First-principles data

According to BEEF-vdW on rescaled rev-vdW-DF2 geometries, Cl in place of one Rh atom 0.7 Å below the stepped Rh(211) surface (Cl relaxes off the site) (remark: the same calculation in rev-vdW-DF2 missed its lab check on pure metals; metastable, as the impurity lies lower away from the site) has a substitution energy (Cl taken from gaseous HCl minus ½ H2, Rh returned to solid Rh) of 0.06 eV and a segregation energy (from the like site 4.5 Å deep, negative if this site is favored) of -3.47 eV.
At the r²SCAN+rVV10 on rescaled rev-vdW-DF2 geometries level, F in place of one Ti atom 1.8 Å below the Si-terminated C54-TiSi2(111) surface (axes a < b < c, F relaxes off the site) (remark: the same calculation in rev-vdW-DF2 missed its lab check on pure metals; the clean surface is partly reconstructed; metastable, as the impurity lies lower away from the site) shows a substitution energy (F taken from gaseous HF minus ½ H2, Ti returned to solid Ti) of 2.93 eV and a segregation energy (from the like site 4.7 Å deep, negative if this site is favored) of -1.63 eV.